Calculated properties

We ran hybrid DFT (HSE06) on Ge on Zr's site next to Sc on Zr's site in monoclinic ZrO2 (space group P21/c) (charge 0, spin 1/2, about C1 symmetry, nucleus: Zr with 7 O at 2.04 to 2.32 Å, 3.68 Å from the atom with the most spin) (remark: a lower, rearranged state exists) and found that its ⁹¹Zr quadrupole coupling constant CQ is -30.1 MHz, its EFG asymmetry (Vxx − Vyy)/Vzz is 0.31, its site spin magnetisation (Voronoi-cell integration) is -0.001 electrons, its l = 0 projected spin population in the atom's PAW sphere is -0.001 electrons and its d contribution to the site's PAW-sphere spin magnetisation is -0.001 electrons.
We ran hybrid DFT (HSE06) on Pt on Si's site in 4H-SiC (space group P63mc) (4H polytype, charge -1, spin 3/2, on the hexagonal site of Si, about C3v symmetry, nucleus: C with 4 Si at 1.87 to 1.89 Å, 4.77 Å from the atom with the most spin, mean of 9 alike) and found that its smallest-magnitude principal component of the carbon-13 HFC tensor is 4.77 MHz, its ¹³C hyperfine principal value A2 (intermediate in magnitude) is 4.82 MHz, its largest-magnitude principal component of the carbon-13 HFC tensor is 7.85 MHz and its core contribution to A_iso(¹³C) is -0.90 MHz.
When the complex formed by a C interstitial and a C interstitial in diamond (C) (charge 0, C1 symmetry, local vibrational mode: the 3rd highest of 5 found about its light atoms, mostly of atoms other than the defect's C and C) is calculated with HSE06 at r2SCAN's lattice (remark: the defect has a further local mode, which wasn't calculated), the harmonic vibrational frequency is 1750 1/cm.
When gaseous GeHFCl (name: chlorofluorogermyl radical) is calculated with binary-encounter-Bethe (BEB) theory on G0W0 levels//ωB97X-D3(BJ) (remark: not checked against measurements), the ionization rate constant Kiz for Maxwellian electrons at Te = 2 eV is 1.5e-16 m³/s, the ionization rate constant Kiz for Maxwellian electrons at Te = 3 eV is 1.3e-15 m³/s, the ionization rate constant Kiz for Maxwellian electrons at Te = 5 eV is 9.6e-15 m³/s and the ionization rate constant Kiz for Maxwellian electrons at Te = 10 eV is 5.3e-14 m³/s.
When splitting of Hf(NH)Cl* into HfCl* + NH* on the mixed hafnium/nitrogen-terminated HfN(100) surface is calculated with optB88-vdW//rev-vdW-DF2 (remark: the same calculation in rev-vdW-DF2 missed its lab check), the forward barrier Ea,fwd, referenced to the adsorbed reactant is 2.55 eV.
When the recoil ejection of H from the surface of initially bare Mo(110), then modified (added H: 1.2 per nm²) (kick along the outward normal to the H atom, which has 3 H-Mo bonds to the surface and is outermost, 0.84 nm² cell at 0 K) is calculated with r2SCAN molecular dynamics (remark: this method missed its lab check on differences between elements' cohesive energies), the threshold recoil energy is 3.17 eV and the Eth(recoil)/E_removal(frozen atoms) is 1.01.
When the complex formed by an O vacancy defect and Si-site Al in zircon-type ZrSiO₄ (charge +1, atom: Al with 4 O at 1.71 to 1.97 Å, part of the defect) is calculated with DFT (r2SCAN), the net Bader charge on Al in the ground state is 2.46 e.
When the reaction Rh(CH2CHCHCH2)(Cp)* → Rh(Cp)* + CH2CHCHCH2* on Rh(111) precovered with 12.7 H per nm² (1.57 nm² cell) is calculated with rev-vdW-DF2 (remark: this method missed its lab check on clean surfaces' barriers; an adsorbate's ring lies on the surface, and has nearly left its metal; an adsorbed state may be short-lived; no saddle was found on the path), the forward barrier on the proposed reaction coordinate, measured from the adsorbed reactant is 1.64 eV.
When an O atom (neighbours In at 2.11 Å (which has 5 O), In at 2.12 Å (6 O), In at 2.13 Å (3 O); 2.67 Å from the defect) at an O vacancy holding one H (charge -1; as H on metal; the missing O was bonded to 2 In and 2 Zn; nearest metals Zn at 2.1 Å, In at 2.2 Å, In at 2.3 Å, Zn at 2.8 Å and Zn at 3.0 Å) in amorphous indium-zinc oxide (1:3 In:Zn) is calculated with HSE06 on r2SCAN geometries (remark: such values missed their lab check; a learned potential made the glass; it may ionize in a larger cell; metals trap two of the electrons, and in HSE06 such forms are almost never as stable as charge +1), the ¹⁷O C_Q is 4.94 MHz and the electric-field-gradient (EFG) asymmetry η is 0.60.
When N₂O on clean Cu(100) (intact molecule, surface coverage 0.99 nm^-2) is calculated with rev-vdW-DF2 (remark: the same calculation in r2SCAN+rVV10 missed its lab check; at best metastable, as a reacted form is lower in r2SCAN+rVV10), the energy of adsorption, negative when adsorption is favorable is -0.22 eV.
We ran r2SCAN+rVV10 on the reaction Si-O + H2 → Si-H + H-O of one molecule with one Si-O bond in Al₂SiO₅ glass (one 1.57 Å Si–O bond chosen for a low transition state, attacked Si bonded to 4 O, leaving O bonded to 1 Si and 1 Al at 121° to the bond, at the transition state) (remark: a learned potential made the glass; other bonds change too; the attacked bond doesn't fully break) and found that its Bader effective charge of the Si being attacked is 3.24 e, its net atomic charge of the leaving O from Bader analysis is -1.52 e, its AIM charge on the attacking hydrogen atom from the reactant molecule is -0.64 e and its AIM charge on the hydrogen atom being transferred is 0.57 e.
When Al(N(CH3)2)2 adsorbed on Al-terminated D023-ZrAl3(110) is calculated with rev-vdW-DF2 (remark: this method missed its lab check), the formation energy ΔEf with respect to solid aluminum and gaseous CH₄, NH₃ and H₂ is 1.09 eV.
When tetragonal Al₃Ti (space group I4/mmm) (D0₂₂-type, [100] shear on (010), only the resolved shear stress nonzero) is calculated with RPBE (remark: not checked against measurements), the engineering shear strain γ at the ideal shear strength is 24.5 %.
When polar orthorhombic (Pca21) ZrO2 with Ti on 12.5% of the cation sites ((111) film at -2% biaxial strain, one quasi-random Zr28Ti4O64 cell, uniform polarization reversal through the tetragonal structure) is calculated with DFT-PBEsol (remark: not checked against measurements; the tetragonal structure is distorted), the energy barrier to polarisation reversal, ΔEb is 28.5 meV per formula unit, the energy difference between the reversed and initial states at fixed dopant positions is -2.3 meV per formula unit and the ½ΔP on switching, c-axis component is 59.3 μC cm⁻².
We ran HISS on C interstitial near the interface of SiO₂ on both c-plane faces of 4H-SiC (model no. 3) (4.9 Å into the amorphous SiO2 from interface 1, the Si face, (0001), of 4H-SiC against SiO2, bonded to 1 O + 1 Si at charge +2, bonded to 1 O + 2 Si at charge -1, Fermi level at the VBM of 4H-SiC, against graphite) (remark: one site in one model; includes a wider rearrangement of the stack; not checked against measurements) and found that its E_form(q = 0) is 5.03 eV and its E_form(q = -1) is 7.95 eV.
When Re substituting for Ta in amorphous Ta₄N (average over sites) is calculated with DFT (r2SCAN) (remark: not checked against measurements; a learned potential made the glass; some hops differ from the host atom's; sites were chosen for an easy hop of the host's atom), the attractive interaction energy with a neighbouring Ta vacancy (negative if repulsive) is -0.27 eV and the vacancy-hop activation energy relative to Ta self-diffusion (migration barrier difference minus binding energy) is 1.13 eV.
We ran DD-r2SCAN on Si on N's site next to Ti on Si's site in beta-Si3N4 (space group P63/m) (in its lowest form at each charge) (remark: not checked against measurements) and found that its relaxation volume in charge state 0 is 5.2 Å^3.
We ran collision-limit rate theory on PBE0-D3(BJ)//ωB97X-D3(BJ) on the gas-phase ligand exchange Zr(N(CH₃)₂)4 + Al(CH₃)₃ → Zr(N(CH₃)₂)3(CH₃) + Al(N(CH₃)₂)(CH₃)₂ (remark: not checked against measurements; no saddle was found, and the real rate may be far lower; the pair may be trapped as a complex) and found that its upper-bound log₁₀[k∞(100 °C)/(cm³ molec⁻¹ s⁻¹)] is -11.0, its upper-bound log₁₀[k∞(200 °C)/(cm³ molec⁻¹ s⁻¹)] is -10.6, its upper-bound log₁₀[k∞(300 °C)/(cm³ molec⁻¹ s⁻¹)] is -10.3 and its upper-bound log₁₀[k∞(400 °C)/(cm³ molec⁻¹ s⁻¹)] is -10.1.
When an O atom (of a hydroxyl; neighbours In at 2.19 Å (which has 5 O), In at 2.21 Å (6 O); H at 0.972 Å; 0.97 Å from the defect) at interstitial H (charge +1; as a hydroxyl; nearest metals In at 2.4 Å, In at 2.6 Å, Ga at 2.8 Å, In at 2.8 Å and In at 3.0 Å) in amorphous indium-gallium oxide (3:1 In:Ga) is calculated with DFT (r2SCAN) (remark: such values missed their lab check; a learned potential made the glass; includes a lasting rearrangement of the glass), the ¹⁷O C_Q is -5.49 MHz and the electric-field-gradient (EFG) asymmetry η is 0.59.
When interstitial B in amorphous Hf₄₁Si₁₁N₄₈ (geometry-optimized from the largest cavities, site average) is calculated with DFT (r2SCAN) (remark: a learned potential made the glass), the Bader charge of B at its equilibrium site is 0.12 e, the QTAIM atomic volume of B at the equilibrium position is 11.0 Å^3, the magnetic moment of B at its equilibrium site is 0 μ_B and the shortest B–X distance (X = any atom), relaxed geometry is 1.50 Å.
When randomly placed Ar atoms on Al sites in NiAl (space group Pm-3m) (2.8 per 100 lattice sites, or 6% of the Al sites, atoms at rest, averaged over directions) is calculated with LDA + Kubo-Greenwood on PBEsol geometries (remark: many defects may have changed form on relaxing), the residual electrical resistivity is 30.5 μΩ·cm and the residual electrical resistivity normalized by defect concentration is 11 μΩ cm per % of sites.
When gaseous Sc(NH2)2 (name: diamidoscandium) is calculated with binary-encounter-Bethe (BEB) theory on G0W0 levels//ωB97X-D3(BJ) (remark: not checked against measurements), the total electron-impact ionization cross section at the peak is 10.8 Å² and the energy of the electron-impact ionisation cross-section maximum is 68 eV.
When the complex formed by an O interstitial and In-site Hf in bixbyite In₂O₃ (space group Ia3̄) (q = -1, point group C1) is calculated with DFT (r2SCAN), the O-Hf bond distance at the defect in the 80-site cell with one k-point is 2.008 Å and the total spin moment m_spin is 0 μ_B.
When the ligand transfer F* + TiCl4 → Cl* + TiFCl3, which hands Cl to a top Ca atom (originally bonded to 7 F) on (111) CaF₂ surface (1.52 nm² surface cell) is calculated with rev-vdW-DF2//r2SCAN+rVV10 (remark: r2SCAN+rVV10 missed its lab check on barriers; a higher saddle may lie on the way), the E(TS) − E(adsorbed state) is 0.75 eV, the transition-state energy relative to the separated reactants is -0.09 eV and the activation energy of the reverse reaction, measured from the adsorbed products is 1.04 eV.